Simulation summary

Crystal  Symmetry  Case  Functional  Remark  Result
Σ3 (112)[1-10] symmetric tilt grain-boundary diffusion of the substitutional Pd–vacancy pair, vacancy on Ni sites, in CsCl-type NiAl  -  -  r²SCAN  not checked against measurements  defect segregation energy with respect to bulk NiAl (negative = bound) -0.27 eV
GaSb  F-43m, no. 216  H interstitial at the Ga-core 90° Shockley partial dislocation, Burgers vector 1/6⟨112⟩, line along ⟨110⟩, glide plane (111), core structure: glide set, with the double-period reconstruction, one defect per 17.3 Å of line  r²SCAN  -  nearest-neighbour distance of H in the bulk, charge state +1 1.77 Å; Löwdin charge of H in the bulk, charge state +1 -0.09 e
gas-phase reaction AlMe2(NiPr2) → AlHMe2 + iPrN=CMe2  -  -  PBE0-D3(BJ)  not checked against measurements; the saddle lies below the separated products  molar entropy of activation for one step at 298 K and 1 bar -2 J/(mol K)
polar orthorhombic HfO2  Pca2_1, no. 29  titanium at the hafnium position next to hydrogen at an interstitial site, charge 0, C1 symmetry, local vibrational mode: the 3rd highest of 3, a bend or wag of H across its bond to O  RPBE at r2SCAN's lattice  may lie within the host's longitudinal optical band  harmonic vibrational wavenumber 783 1/cm
Al(CH3)2Cl* → Al(CH3)Cl* + CH3* on Al-terminated Al3Ti(110) with 3.6 N(CH3)2 nm⁻² preadsorbed  -  A = 1.4 nm²  rev-vdW-DF2  this method missed its lab check on clean surfaces' barriers; the layer rearranges into a higher form than its reference, and a lower one may exist; no saddle, as the path falls straight to the products  E_max of the proposed path vs. gas-phase reactant -0.33 eV
HfSiO4  I41/amd  N on O's site next to a vacancy of O, in its lowest form at each charge  DD-r2SCAN  not checked against measurements  relaxation volume at charge +2, Fermi level at the top of the valence band 4.5 Å³; defect relaxation volume in charge state +2 at E_F = E_CBM 12.3 Å³
GaAs  F-43m, no. 216  O interstitial at the perfect screw dislocation, Burgers vector 1/2⟨110⟩, line along ⟨110⟩, core structure: glide set, reconstructed with a double period, one defect per 16.0 Å of line  r²SCAN  this method missed its lab check in Si  E_b to the dislocation (E_b > 0 attractive), E_F − E_VBM = 0.14 eV 2.21 eV; E_b to the dislocation (E_b > 0 attractive), E_F − E_VBM = 0.79 eV 2.21 eV
unsupported (101) nanosheet comprising 6 cationic layers of t-ZrO2 (P42/nmc)  -  indexed on a 3.6 × 3.6 × 5.2 Å cell, with 2 H2O taken up on each face, doped with 1 La for Zr and 1 interstitial H per 45 Å² cell, dopants in the second cation layer  r2SCAN+rVV10  not checked against measurements  dissolution energy of hexagonal La2O3 together with H2O (displaced host cations form monoclinic ZrO2) -0.322 eV per La
wurtzite GaN  P6_3mc, no. 186  aluminum at the gallium position next to boron at the gallium position, charge +1, spin 1/2, about Cs symmetry, nucleus: B with 3 N at 1.53 Å, part of the defect, 2.77 Å from the atom with the most spin  DD-PBE0 on HSE06 geometries  -  a_iso(¹¹B) 0.25 MHz; A_dip(¹¹B) (A∥ = A_iso + 2A_dip) 0.61 MHz; boron-11 quadrupole coupling constant (QCC) 3.63 MHz; integrated spin magnetization in the atom's Voronoi volume 0.000 electrons
amorphous gallium zinc oxide with an atomic Ga:Zn ratio of 1:2  -  Ga atom (bonded to 4 O at 1.83 to 1.87 Å), quenched, defect-free, sample ID 7  HSE06 on r2SCAN geometries  such values missed their lab check; a learned potential made the glass  ⁷¹Ga C_Q -7.5 MHz
amorphous indium zinc oxide with an atomic In:Zn ratio of 1:2  -  O atom (bonded to 4 Zn; 3.95 Å from the defect) at interstitial H (charge -1; as a hydroxyl; nearest metals Zn at 2.5 Å, Zn at 2.5 Å, In at 2.7 Å, In at 2.9 Å and Zn at 3.0 Å)  LAK on r2SCAN geometries  such values missed their lab check; a learned potential made the glass; it may ionize in a larger cell; metals trap two of the electrons, and in HSE06 such forms are almost never as stable as charge +1; includes a lasting rearrangement of the glass  ¹⁷O C_Q 1.55 MHz
amorphous In-Ga oxide (In:Ga = 3:1)  -  O atom (neighbours In at 2.19 Å (which has 6 O), In at 2.23 Å (6 O), In at 2.29 Å (6 O), In at 2.36 Å (6 O)), defect-free, quenched sample 6, 1 eV broadening, energy scale calibrated to ZnO's measured peak  r2SCAN with half a core hole  such values missed their lab check; a learned potential made the glass  position of the 5th of 5 absorption peaks at the O K edge 544.7 eV